Calculated properties

Calculations on MgZrH6 (R-3m) with PET-OMAD-S (machine-learned potential) yield a formation energy of -0.28 eV/atom.